According to PBE+U, tetragonal TiZrPb2O6 in P4mm, #99 has a volume of 14.3 Å³ per atom.